{"formula": "Y2C3N6", "sg": "C2/m, #12", "case": "Ge at the N position (site 3 of 3), 1 in every 18 substituted", "xc": "r2SCAN", "net spin magnetic moment per cell [μ_B]": 1, "largest local spin magnetic moment μ_spin [μ_B]": 0.086}
{"formula": "BiSbOS2", "sg": "P4/nmm", "case": "P substituting for S (1-fold site), 25% P", "xc": "r²SCAN+D3(BJ)", "remark": "doubtful: the moment doesn't fit the electron count, so bands are partly filled on this k-mesh", "net spin magnetic moment per cell [μ_B]": 0.674, "largest local spin magnetic moment μ_spin [μ_B]": 0.301}
{"formula": "Zn4CdMg3S8", "sg": "P3m1, #156", "case": "Ag at the Mg position (site 1 of 3), 1 in every 9 substituted", "xc": "PBEsol", "remark": "doubtful", "net spin magnetic moment per cell [μ_B]": 0.162, "largest local spin magnetic moment μ_spin [μ_B]": 0.033}
{"formula": "Cd4MgS5", "sg": "Cm, #8", "case": "P at the S position (site 2 of 5), 1 in every 15 substituted", "xc": "LAK", "remark": "doubtful", "net spin magnetic moment per cell [μ_B]": 1}
{"formula": "ZrAg2K2S4", "sg": "C2, #5", "case": "neutral Zr antisite on the Ag site (site 1 of 2), cell size N_atoms = 36", "xc": "AM05", "net spin magnetic moment per cell [μ_B]": 1, "largest local spin magnetic moment μ_spin [μ_B]": 0.359}
{"formula": "inverse perovskite SnSr3O", "case": "S at the Sn position, 1 in every 8 substituted", "xc": "TM", "net spin magnetic moment per cell [μ_B]": 0.001, "largest local spin magnetic moment μ_spin [μ_B]": 0.000}
{"formula": "2H-WSe2", "case": "Mg at the W position, 1 in every 8 substituted", "xc": "rev-vdW-DF2", "remark": "doubtful", "net spin magnetic moment per cell [μ_B]": 0.162, "largest local spin magnetic moment μ_spin [μ_B]": 0.018}
{"formula": "BiAuKRb", "sg": "Ama2, #40", "case": "Sn at the Bi position, 1 in every 8 substituted", "xc": "PBEsol", "remark": "doubtful", "net spin magnetic moment per cell [μ_B]": 0.499, "largest local spin magnetic moment μ_spin [μ_B]": 0.095}